| Formula | Space group | Method | Mean density of states in a window of roughly ±0.4 eV centred on E$_{F}$ [states/eV per atom] |
|---|---|---|---|
| Ag$_{12}$Al$_{5}$In | P$\bar{6}$2m | r²SCAN | 0.260 |